DFT results

tetragonal Ba₂BiNa₂Sb (P4̄m2, #115) by PET-MAD-S 1.6 (machine-learned potential) => arithmetic mean of the Voigt and Reuss shear moduli 9.84 GPa, Hill-averaged Young's modulus 25.69 GPa, C11 34.44 GPa, C12 19.20 GPa, C13 12.41 GPa, C33 41.25 GPa
trigonal IrNaSe₂ (P3̄m1, #164) by PET-OMat-S (machine-learned potential) => arithmetic mean of the Voigt and Reuss shear moduli 32.43 GPa, Hill-averaged Young's modulus 82.37 GPa, C11 141.9 GPa, C12 42.24 GPa, C13 32.21 GPa, C33 71.79 GPa
orthorhombic GeHfO₈Sn₂ (Cmm2, #35) by PET-OMAD-S (machine-learned potential) => arithmetic mean of the Voigt and Reuss shear moduli 91.58 GPa, Hill-averaged Young's modulus 238.8 GPa, isotropic Poisson ratio (VRH) 0.304, polycrystalline longitudinal sound velocity 6.624 km/s, polycrystalline shear wave velocity 3.517 km/s, elastic-constant Debye temperature TD 518.1 K
Ca3GaO (Pm-3m) by MACE-MPA-0 (machine-learned potential) => arithmetic mean of the Voigt and Reuss shear moduli 30.84 GPa, Hill-averaged Young's modulus 77.53 GPa, C11 76.94 GPa, C12 41.31 GPa, C44 44.53 GPa, isotropic Poisson ratio (VRH) 0.257